First-principles data

amorphous In-Zn oxide (In:Zn = 1:5), Zn atom (bonded to 5 O at 1.93 to 2.34 Å), defect-free, quenched sample 2 / HSE06 on r²SCAN geometries (remark: such values missed their lab check; a learned potential made the glass) / ⁶⁷Zn quadrupole coupling constant (C_Q): -21.3 MHz
low-density a-InGaZnO₄ (ρ = 5.53 g/cm³), Zn atom (bonded to 4 O; 3.95 Å from the defect) at an O vacancy holding one H (charge -1; as H on metal; the missing O was bonded to 2 In and 1 Zn; nearest metals In at 2.0 Å, In at 2.1 Å, Zn at 2.7 Å, Zn at 3.5 Å and In at 3.6 Å) / LAK on r²SCAN geometries (remark: such values missed their lab check; a learned potential made the glass; it may ionize in a larger cell; metals trap two of the electrons, and in HSE06 such forms are almost never as stable as charge +1) / ⁶⁷Zn quadrupole coupling constant (C_Q): -11.1 MHz
amorphous In-Ga-Zn-O (In:Ga:Zn = 2:2:1), Zn atom (bonded to 3 O at 1.90 to 2.00 Å), sample 7, generated by quenching, no defect introduced / LAK on r²SCAN geometries (remark: such values missed their lab check; a learned potential made the glass) / ⁶⁷Zn quadrupole coupling constant (C_Q): 40.1 MHz
amorphous In-Ga-Zn-O (In:Ga:Zn = 1:1:4), Zn atom (bonded to 4 O; 3.54 Å from the defect) at an O vacancy holding two H (charge 0; as two H on metals; the missing O was bonded to 1 In and 3 Zn; nearest metals Zn at 1.9 Å, Zn at 2.1 Å, Zn at 2.3 Å, In at 2.6 Å and Zn at 3.1 Å) / LAK on r²SCAN geometries (remark: such values missed their lab check; a learned potential made the glass) / ⁶⁷Zn quadrupole coupling constant (C_Q): 30.4 MHz
amorphous In-Ga-Zn-O (In:Ga:Zn = 4:2:3), Zn atom (bonded to 5 O; 3.64 Å from the defect) at an O vacancy holding two H (charge +2; as one H on metal and a hydroxyl; the missing O was bonded to 4 In; nearest metals In at 2.1 Å, In at 2.3 Å, In at 2.6 Å, In at 2.6 Å and In at 3.3 Å) / r²SCAN (remark: such values missed their lab check; a learned potential made the glass) / ⁶⁷Zn quadrupole coupling constant (C_Q): 8.7 MHz / EFG tensor asymmetry: 0.36
amorphous In-Ga-Zn oxide (In:Ga:Zn = 2:1:2), Zn atom (bonded to 4 O; 3.98 Å from the defect) at an O vacancy holding one H (charge +1; as H on metal; the missing O was bonded to 1 In, 1 Ga and 2 Zn; nearest metals Zn at 2.0 Å, Zn at 2.0 Å, Ga at 2.2 Å, In at 2.9 Å and Zn at 3.1 Å) / LAK on r²SCAN geometries (remark: such values missed their lab check; a learned potential made the glass; includes a lasting rearrangement of the glass) / ⁶⁷Zn quadrupole coupling constant (C_Q): -16.9 MHz
amorphous indium-zinc oxide (1:3 In:Zn), Zn atom (bonded to 4 O at 1.98 to 2.11 Å), sample 1, generated by quenching, no defect introduced / HSE06 on r²SCAN geometries (remark: such values missed their lab check; a learned potential made the glass) / ⁶⁷Zn quadrupole coupling constant (C_Q): -21.5 MHz
amorphous In-Ga-Zn oxide (In:Ga:Zn = 5:1:3), Zn atom (bonded to 5 O; to 6 O without the defect; 3.69 Å from the defect) at interstitial H (charge -1; as a hydroxyl; nearest metals In at 2.5 Å, In at 2.6 Å, In at 2.6 Å, In at 2.7 Å and Zn at 3.4 Å) / LAK on r²SCAN geometries (remark: such values missed their lab check; a learned potential made the glass; it may ionize in a larger cell; metals trap two of the electrons, and in HSE06 such forms are almost never as stable as charge +1; includes a lasting rearrangement of the glass) / ⁶⁷Zn quadrupole coupling constant (C_Q): 24.2 MHz
amorphous In-Ga-Zn oxide (In:Ga:Zn = 1:3:6), Zn atom (bonded to 4 O at 1.90 to 2.17 Å), defect-free, quenched sample 1 / LAK on r²SCAN geometries (remark: such values missed their lab check; a learned potential made the glass) / ⁶⁷Zn quadrupole coupling constant (C_Q): 28.0 MHz